| compound | functional | Hirshfeld atomic charge of the silicon at the reaction centre in the product [e] |
|---|---|---|
| SiH2Cl2 + SiCl2 → SiHCl2SiHCl2 (insertion, gas phase) | ωB97X-D3(BJ) | 0.26 |